Computed values

We ran r2SCAN on r2SCAN+rVV10 geometries on a C atom (bonded to 3 F, and to Ti of the surface) of intact adsorbed CF3 on clean (100) surface of TiN (θ = 0.86 nm⁻²) and found that its Bader charge on C in the ground state is 1.31 e, its Bader charge on C in the core-hole state, including the charge of the hole is 0.68 e and its adsorbate Bader electron gain in the core-hole state (overstates charge transfer) is 0.72.
We ran r2SCAN on r2SCAN+rVV10 geometries on a C atom (bonded to H, 2 C and Pt; one of 3 alike) of intact adsorbed Pt(MeCp)Me3 on hydroxylated monoclinic ZrO2(-111), with 4.5 bridging OH per nm² (coverage 0.75 per nm²) and found that its Bader charge on C in the ground state is -0.15 e, its Bader charge on C in the core-hole state, including the charge of the hole is -1.23 e, its adsorbate Bader electron gain in the core-hole state (overstates charge transfer) is 0.08 and its range of initial-state C 1s core-level shifts among like atoms (max − min) is 0.28 eV.
We ran r2SCAN on r2SCAN+rVV10 geometries on a C atom (bonded to 3 H and N; one of 4 alike) of intact adsorbed SiMe2(NMe2)2 on monoclinic HfO₂ with a fluorinated (001) face carrying bridging fluorine at an areal density of 7.6 nm⁻² (θ = 0.95 nm⁻²) (remark: one of several forms of this termination; the surface is metastable, as it has a lower form) and found that its Bader charge on C in the ground state is 0.41 e, its Bader charge on C in the core-hole state, including the charge of the hole is -0.73 e, its adsorbate Bader electron gain in the core-hole state (overstates charge transfer) is 0.08 and its range of initial-state C 1s core-level shifts among like atoms (max − min) is 0.20 eV.
We ran r2SCAN on r2SCAN+rVV10 geometries on a C atom (in CF; bonded to F, and to O and Al of the surface) of reacted CF2 (split into CF (on Al and O) and F (on Al)) on amorphous Al₂O₃ surface at a coverage of 7.2 F atoms per nm² (θ = 0.90 nm⁻²) (remark: one small patch, and a learned potential made the glass; the surface is metastable, as it has a lower form; other products may be lower) and found that its Bader charge on C in the ground state is 1.18 e.
We ran r2SCAN on r2SCAN+rVV10 geometries on a C atom (in C4O4W; bonded to O and W, and to 3 Ta of the surface; C-O 1.40 Å, C-W 2.26 Å, C-surface Ta 2.10 to 2.38 Å; one of 2 alike) of the adsorbed product of the step W(CO)5* → W(CO)4* + CO* (earlier: W(CO)6 dissociates at its bond to CO) on adsorbate-free Ta(110) (θ = 0.81 nm⁻²) (remark: the product may have lower forms) and found that its Bader charge on C in the ground state is -0.50 e, its Bader charge on C in the core-hole state, including the charge of the hole is -0.85 e and its adsorbate Bader electron gain in the core-hole state (overstates charge transfer) is 0.98.
We ran r2SCAN on r2SCAN+rVV10 geometries on a C atom (bonded to N and 3 C) of intact adsorbed tBuNH2 on bare Ir(111) (coverage 0.98 per nm²) and found that its Bader charge on C in the ground state is 0.34 e, its Bader charge on C in the core-hole state, including the charge of the hole is -0.73 e and its adsorbate Bader electron gain in the core-hole state (overstates charge transfer) is 0.39.
When a C atom (bonded to 3 H and N; C-N 1.45 Å; one of 3 alike) of intact adsorbed Zr(NEtMe)4 on clean (0001) surface of β-Si₃N₄ (θ = 0.67 nm⁻²) is calculated with r2SCAN on r2SCAN+rVV10 geometries (remark: the surface is metastable, as it has a lower form; partly dissociated, with a bond stretched by over 18%), the Bader charge on C in the ground state is 0.41 e, the Bader charge on C in the core-hole state, including the charge of the hole is -0.76 e, the adsorbate Bader electron gain in the core-hole state (overstates charge transfer) is 0.23 and the range of initial-state C 1s core-level shifts among like atoms (max − min) is 0.07 eV.
We ran r2SCAN on r2SCAN+rVV10 geometries on a C atom (in C2H6Ga; bonded to 3 H and Ga; one of 2 alike) of reacted GaMe3 (split into C2H6ClGa (with Cl from the slab, with no bond to the surface) and CH3 (on Si)) on α-cristobalite SiO₂(101) at a surface chlorine coverage of 4.9 nm⁻² (θ = 0.61 nm⁻²) (remark: other products may be lower) and found that its Bader charge on C in the ground state is -0.42 e, its Bader charge on C in the core-hole state, including the charge of the hole is -1.24 e and its adsorbate Bader electron gain in the core-hole state (overstates charge transfer) is 0.15.
When a C atom (in a molecule with no bond to the surface; bonded to H, O and 2 C) of intact adsorbed AlMe2(OiPr) on Ru(0001) fully covered with fcc-site H (θ = 0.99 nm⁻²) is calculated with r2SCAN on r2SCAN+rVV10 geometries (remark: at best metastable, as a reacted form is lower), the Bader charge on C in the ground state is 0.62 e, the Bader charge on C in the core-hole state, including the charge of the hole is -0.51 e and the adsorbate Bader electron gain in the core-hole state (overstates charge transfer) is 0.28.
When a C atom (bonded to O and W, and to N of the surface; C-O 1.29 Å, C-W 2.20 Å, C-surface N 1.44 Å) of intact adsorbed W(CO)6 on clean (101̄0) surface of AlN (θ = 1.08 nm⁻²) is calculated with r2SCAN on r2SCAN+rVV10 geometries (remark: at best metastable, as a reacted form is lower; a bond of the surface opens; less sure, as electrons probably drifted into a level that the hole pulls down), the Bader charge on C in the core-hole state, including the charge of the hole is 0.04 e and the adsorbate Bader electron gain in the core-hole state (overstates charge transfer) is 0.72.
When a C atom (bonded to 3 H and C; one of 4 alike) of intact adsorbed SiH3(NiPr2) on clean anatase-TiO₂(101) slab (θ = 0.86 nm⁻²) is calculated with r2SCAN on r2SCAN+rVV10 geometries, the Bader charge on C in the ground state is 0.03 e, the Bader charge on C in the core-hole state, including the charge of the hole is -1.09 e, the adsorbate Bader electron gain in the core-hole state (overstates charge transfer) is 0.07 and the range of initial-state C 1s core-level shifts among like atoms (max − min) is 0.32 eV.
When a surface C atom (bonded to 3 Si, and to P of the adsorbate; level with the adsorbate-free surface's top heavy atom) beside reacted PH3 (split into PH2 (on C) and H (on Si)) on clean 4H-SiC(112̄0) surface (θ = 0.93 nm⁻²) is calculated with r2SCAN on r2SCAN+rVV10 geometries (remark: other products may be lower), the Bader charge on C in the ground state is -2.48 e and the Bader charge on C in the core-hole state, including the charge of the hole is -2.26 e.